Compound, Space group, Case, Theory, Remark, Result
V5S4 (vanadium sulfide), "I4/m, #87", "substitutional Sb impurity at the vanadium site (Sb_V) (12-fold site), substituted fraction x = 1/15", WC, -, density of states within about 0.4 eV of the Fermi energy 0.783 states/eV per atom
Nb9Mo7, Pm-3m, "W substituting for Nb (next to 8 Nb), 1 in 18", HSE, -, density of states within about 0.4 eV of the Fermi energy 0.586 states/eV per atom
Mg2Pt3Si, R-3m, -, N12, "doubtful: the average over energy may be far from the value at the Fermi level itself, and can even change the other way", density of states within about 0.4 eV of the Fermi energy 0.264 states/eV per atom
Zr5TaZn4, P4/mmm, -, GGA-PBEsol, -, density of states within about 0.4 eV of the Fermi energy 0.796 states/eV per atom
Nb3GaC, Cmcm, -, HSE, -, density of states within about 0.4 eV of the Fermi energy 0.347 states/eV per atom
HfRh6Ge3P, P-6m2, -, TM, -, density of states within about 0.4 eV of the Fermi energy 0.473 states/eV per atom
Ta2Mo2S5Se3, P3m1, "Sb substituting for Ta (next to 3 S and 3 Se), 1 in 6", rVV10, -, density of states within about 0.4 eV of the Fermi energy 0.347 states/eV per atom
V-Zn compound V8Zn, "I4/mmm, #139", "neutral B in an interstitial position (B_i), 27-atom simulation cell", DFT-LDA, -, density of states within about 0.4 eV of the Fermi energy 1.188 states/eV per atom
inverse Heusler Fe2CoSi, -, "neutral Co vacancy (V_Co), 32-atom simulation cell", optB86b-vdW, -, density of states within about 0.4 eV of the Fermi energy 0.613 states/eV per atom; spin polarisation near the Fermi level 9.75 %; net spin magnetic moment per cell 36.54 μB; largest local spin magnetic moment μ_spin 2.583 μB
Ca-Zn-Pb compound Ca5ZnPb3, "P6_3/mcm, #193", -, vdW-DF3-opt1, -, density of states within about 0.4 eV of the Fermi energy 0.619 states/eV per atom
Ti-Rh-Pt compound Ti3RhPt2, "P4/mmm, #123", -, GGA-PBEsol, -, density of states within about 0.4 eV of the Fermi energy 1.029 states/eV per atom; Hill-averaged shear modulus GH 78.12 GPa; E_VRH 208.9 GPa; single-crystal elastic constant C11 326.2 GPa; single-crystal elastic constant C12 140.3 GPa; single-crystal elastic constant C13 162.6 GPa
LuB2C, "Pbam, #55", "substitutional N impurity at the C site (N_C), substituted fraction x = 1/8", HSE, -, density of states within about 0.4 eV of the Fermi energy 0.158 states/eV per atom
LaY5P6 (lanthanum yttrium phosphide), "C2/m, #12", -, WC, -, density of states within about 0.4 eV of the Fermi energy 0.136 states/eV per atom
V2TiMoS8 (vanadium titanium molybdenum sulfide), "Pmm2, #25", -, r²SCAN, -, density of states within about 0.4 eV of the Fermi energy 0.378 states/eV per atom; spin polarisation near the Fermi level 22.11 %; largest local spin magnetic moment μ_spin 0.886 μB
YGeS, "I4/mmm, #139", "substitutional Bi impurity at the Ge site (Bi_Ge), substituted fraction x = 1/10", r2SCAN+rVV10, -, density of states within about 0.4 eV of the Fermi energy 0.311 states/eV per atom
Hf-Ta-Fe compound Hf2TaFe, "Fmmm, #69", -, GGA-PBEsol, doubtful: it relaxed to a cell whose proportions differ from the given one's by over 8%, density of states within about 0.4 eV of the Fermi energy 0.985 states/eV per atom; spin polarisation near the Fermi level 1.44 %; largest local spin magnetic moment μ_spin 0.736 μB